Calculated properties

When a Zn atom (bonded to 5 O; 3.65 Å from the defect) at interstitial H (charge -1; as H on metal; nearest metals Zn at 1.7 Å, Zn at 1.9 Å, Zn at 2.5 Å, Zn at 2.8 Å and Zn at 3.1 Å) in amorphous indium gallium zinc oxide with an atomic ratio of In:Ga:Zn = 2:1:3 is calculated with LAK on r²SCAN geometries (remark: such values missed their lab check; a learned potential made the glass; usually not the lowest form at this charge; includes a lasting rearrangement of the glass), the quadrupole coupling C_Q of ⁶⁷Zn is 26.2 MHz.

When the water-induced splitting of the Si–N linkage of SiF3-N(SiH3)2 (a molecular model of silicon nitride) in aqueous media (1 further explicit water, in pure water, associative path) is calculated with ωB97M-V/SMD//B3LYP-D4 (remark: this method missed its lab check), the Gibbs energy of the reactant complex relative to the separated reactants (25 °C) is 24.2 kJ/mol, the Gibbs energy of the first intermediate relative to the separated reactants (adduct, 25 °C) is 19.4 kJ/mol, the Gibbs energy of the second transition state relative to the separated reactants (2 H transfers, 25 °C) is 62.0 kJ/mol, the Gibbs energy of the second intermediate relative to the separated reactants (adduct, 25 °C) is 1.6 kJ/mol, the Gibbs energy of the third transition state relative to the separated reactants (Si-N breaks, 25 °C) is 8.8 kJ/mol and the Gibbs energy of the product complex relative to the separated reactants (25 °C) is -12.8 kJ/mol.